Task: estimate the rev-vdW-DF2 result for a 6-layer stack of WSe2 in AbA BcB CaC AbA CaC BcB stacking (sites lettered from the bottom, anions in capitals) (remark: not checked against measurements).
Answer: calculated E_gap 1.01 eV

Task: estimate the r2SCAN+rVV10 result for planar-constrained hexagonal h-GaN with 8.33% of the cations replaced by Mg and 8.33% by Ge (fully relaxed Ga40Mg4Ge4N48 supercell, one special quasi-random structure) (remark: the same calculation in HSE06 missed its lab check).
Answer: calculated E_gap (counting any defect levels) 1.65 eV

Task: estimate the DFT-LDA result for wurtzite AlN with Hf on 6.25% of the cation sites and compensating vacancies on 2.08% of the cation sites ((0001) film at +3% biaxial strain, one quasi-random Al44Hf3N48 cell) (remark: the same calculation in HSE06 missed its lab check).
Answer: calculated E_gap (counting any defect levels) 2.70 eV

Task: estimate the HSE06 on r2SCAN+rVV10 geometries result for Y-substituted wurtzite AlN (33.3% cation-site substitution) ((0001) film, -1% biaxial strain, one Al32Y16N48 SQS, lowest-barrier unconstrained switching path found, 48 f.u.).
Answer: calculated E_gap (at the transition state) 3.61 eV

Q: What does r2SCAN meta-GGA give for P42/nmc-phase HfO2 containing Y on 12.5% of cation sites and compensating vacancies on 3.12% of O sites, with the dopants grouped on neighbouring sites (fully relaxed Hf28Y4O62 supercell) (remark: not checked against measurements; the tetragonal cell has distorted in this method)?
A: The calculated E_gap (counting any defect levels) is 4.93 eV.

Task: estimate the HSE06 on r2SCAN+rVV10 geometries result for antipolar orthorhombic (Pbca) Hf0.5Zr0.5O2 with Er on 6.25% of the cation sites and compensating vacancies on 1.56% of the O sites (clamped to the polar phase's (001) plane at +2% biaxial strain, in its own lowest orientation, one quasi-random Hf15Zr15Er2O63 cell) (remark: not checked against measurements; 4f levels left out).
Answer: calculated E_gap (counting any defect levels) 5.08 eV

Task: estimate the HSE06 on r2SCAN+rVV10 geometries result for a (111)-oriented rock-salt MgO/BeO superlattice (1 and 1 cation planes in turn, stress-free, space group R3) (remark: not checked against measurements; the rock-salt cell is probably only metastable; the structure is a saddle, not a minimum).
Answer: calculated E_gap 7.12 eV

Task: estimate the HSE06 on r2SCAN+rVV10 geometries result for perovskite KTaO3:Nb (2 Nb_Ta per 8 f.u.) (space group Cm, single quasi-random configuration, relaxed stress-free cell) (remark: not checked against measurements).
Answer: calculated E_gap 3.44 eV

Task: estimate the HSE06 on r2SCAN+rVV10 geometries result for parallel-stacked bilayer GaS in the AbbA BccB configuration (biaxially strained by -2%, stacking written from the bottom layer up, anion sites capitalized) (remark: not checked against measurements).
Answer: calculated E_gap 3.05 eV

Q: What does r2SCAN+rVV10 give for bilayer of CdI2-type ZnBr2 on HfSe2 with parallel layers in AbC/AbC stacking (stacking notation starts at the bottom, capitals mark anions, common in-plane lattice imposed on the layers) (remark: not checked against measurements)?
A: The calculated E_gap is 0.90 eV.

Q: What does HSE06 hybrid DFT give for La-doped polar orthorhombic HfO2 (Pca2₁) with La on 6.25% of cation sites, compensating vacancies on 1.56% of O sites, and the dopants filling adjacent cation planes normal to b in turn (fully relaxed Hf30La2O63 supercell) (remark: not checked against measurements)?
A: The calculated E_gap (counting any defect levels) is 5.15 eV.

Task: estimate the r2SCAN meta-GGA result for zincblende BeO with 8.33% Zn cation substitution (fully relaxed Be44Zn4O48 supercell, one special quasi-random structure) (remark: the same calculation in HSE06 missed its lab check).
Answer: calculated E_gap (counting any defect levels) 6.10 eV

Q: What does HSE06 on r2SCAN+rVV10 geometries give for zinc blende AlN with Mg on 16.7% of the cation sites and Ge on 16.7% of the cation sites (stress-free, one quasi-random Al32Mg8Ge8N48 cell) (remark: this method missed its lab check)?
A: The calculated E_gap (counting any defect levels) is 3.88 eV.

Q: What does HSE06 on r2SCAN+rVV10 geometries give for anatase TiO2:Zn,H (1 Zn replacing Ti, 2 interstitial H, 16-formula-unit cell) (most stable configuration found, fully relaxed cell, P1 symmetry) (remark: not checked against measurements)?
A: The calculated E_gap is 3.67 eV.

Q: What does optB86b-vdW give for a parallel bilayer of CdCl2 on HfSe2 in AbC BcA stacking (sites lettered from the bottom, anions in capitals, strained to a common lattice) (remark: not checked against measurements)?
A: The calculated E_gap is 0.58 eV.

Task: estimate the HSE06 on r2SCAN+rVV10 geometries result for monoclinic P21/c Hf0.5Zr0.5O2 co-doped with Al (12.5%) and W (6.25%) on the cation sublattice (fully relaxed Hf13Zr13Al4W2O64 supercell, one special quasi-random structure) (remark: not checked against measurements).
Answer: calculated E_gap (counting any defect levels) 4.00 eV

Task: estimate the HSE06 on r2SCAN+rVV10 geometries result for an anatase-based superlattice with TiO2 and HfO2 layers parallel to the (001) plane (bilayer period of 5 + 1 cation planes, mechanically free, symmetry C2) (remark: not checked against measurements).
Answer: calculated E_gap 3.60 eV

Task: estimate the HSE06 on r2SCAN+rVV10 geometries result for polar orthorhombic (Pca21) ZrO2 with La on 6.25% of the cation sites and Cl on 3.12% of the anion sites (stress-free, one quasi-random Zr30La2O62Cl2 cell) (remark: not checked against measurements).
Answer: calculated E_gap (counting any defect levels) 5.30 eV

Task: estimate the GGA-PBEsol result for sodium and aluminum co-doped ZnO, rocksalt phase, at 8.33% and 8.33% of the cation sites, respectively (fully relaxed Zn40Na4Al4O48 supercell, one special quasi-random structure) (remark: the same calculation in HSE06 missed its lab check).
Answer: calculated E_gap (counting any defect levels) 1.12 eV

Task: estimate the HSE06 on r2SCAN+rVV10 geometries result for Hf0.25Zr0.75O2:Si (6.25 cat%) in the monoclinic P21/c phase (fully relaxed Zr23Hf7Si2O64 supercell, one special quasi-random structure) (remark: not checked against measurements).
Answer: calculated E_gap (counting any defect levels) 5.45 eV

Task: estimate the HSE06 on r2SCAN+rVV10 geometries result for zinc blende Al0.75Sc0.25N with As on 2.08% of the anion sites (stress-free, one quasi-random Al36Sc12N47As cell) (remark: this method missed its lab check).
Answer: calculated E_gap (counting any defect levels) 3.15 eV

Task: estimate the HSE06 on r2SCAN+rVV10 geometries result for Mg-doped antipolar orthorhombic Pbca Hf0.5Zr0.5O2 with 6.25% Mg on the cation sites and 3.12% charge-compensating O vacancies on the O sites (lattice-matched to the polar phase's (001) plane under 0% biaxial strain, own minimum-energy orientation, cation disorder from a single Hf15Zr15Mg2O62 SQS) (remark: not checked against measurements).
Answer: calculated E_gap (counting any defect levels) 5.35 eV

Task: estimate the HSE06 on r2SCAN+rVV10 geometries result for Sr-doped antipolar orthorhombic Pbca Hf0.5Zr0.5O2 with 6.25% Sr on the cation sites and 3.12% charge-compensating O vacancies on the O sites (lattice-matched to the polar phase's (001) plane under +2% biaxial strain, own minimum-energy orientation, cation disorder from a single Hf15Zr15Sr2O62 SQS) (remark: not checked against measurements).
Answer: calculated E_gap (counting any defect levels) 5.49 eV

Q: What does r2SCAN+rVV10 give for rock salt Al0.75Sc0.25N with Mg on 4.17% of the cation sites and Hf on 4.17% of the cation sites (stress-free, one quasi-random Al32Sc12Hf2Mg2N48 cell) (remark: the same calculation in HSE06 missed its lab check)?
A: The calculated E_gap (counting any defect levels) is 1.96 eV.

Q: What does HSE06 on r2SCAN+rVV10 geometries give for polar orthorhombic (Pca21) Hf0.5Zr0.5O2 with N on 3.12% of the anion sites and compensating vacancies on 1.56% of the O sites ((001) film at -2% biaxial strain, one quasi-random Hf16Zr16O61N2 cell, uniform polarization reversal with the polar and spacer layers swapping roles)?
A: The calculated E_gap (at the transition state) is 4.44 eV.

Q: What does HSE06 on r2SCAN+rVV10 geometries give for cation-codoped polar orthorhombic ZrO2 containing Ba (3.12% of cation sites) and Mo (3.12% of cation sites) (zero pressure, single Zr30BaMoO64 SQS realization, uniform (no nucleation or domain walls) switching via Pbcm with through-plane O displacement past the cations)?
A: The calculated E_gap (at the transition state) is 2.92 eV.

Task: estimate the HSE06 on r2SCAN+rVV10 geometries result for tetragonal (P42/nmc) Hf0.25Zr0.75O2 with Ge on 3.12% of the cation sites (stress-free, one quasi-random Zr24Hf7GeO64 cell) (remark: not checked against measurements).
Answer: calculated E_gap (counting any defect levels) 5.82 eV

Q: What does HSE06 on r2SCAN+rVV10 geometries give for rock salt ZnO with S on 2.08% of the anion sites (fully relaxed Zn48O47S supercell) (remark: this method missed its lab check)?
A: The calculated E_gap (counting any defect levels) is 2.57 eV.

Q: What does r2SCAN+rVV10 give for orthorhombic Pbca (antipolar) HfO2 doped with La at a 6.25% cation-site fraction and O-deficient through 1.56% compensating and 1.56% uncompensated O-site vacancies (fully relaxed Hf30La2O62 supercell, one special quasi-random structure) (remark: not checked against measurements)?
A: The calculated E_gap (counting any defect levels) is 0.68 eV.

Q: What does HSE06 on r2SCAN+rVV10 geometries give for wurtzite AlN with silicon substituted on 6.25% of cation sites and a compensating cation-vacancy concentration of 2.08% of cation sites (film orientation (0001), biaxial strain 0%, one Al44Si3N48 SQS, switching path: uniform, via layered hexagonal)?
A: The calculated E_gap (at the transition state) is 4.65 eV.

Q: What does DFT-LDA give for HfO2:Ce (12.5 cat%) in the monoclinic P21/c phase (lattice-matched to the polar phase's (001) plane under -2% biaxial strain, own minimum-energy orientation, cation disorder from a single Hf28Ce4O64 SQS) (remark: not checked against measurements; the monoclinic phase is strongly distorted)?
A: The calculated E_gap (counting any defect levels) is 2.30 eV.

Q: What does r2SCAN+rVV10 give for wurtzite ZnO with aluminum substituted on 8.33% of cation sites and a compensating cation-vacancy concentration of 4.17% of cation sites (fully relaxed Zn42Al4O48 supercell, one special quasi-random structure) (remark: the same calculation in HSE06 missed its lab check)?
A: The calculated E_gap (counting any defect levels) is 1.21 eV.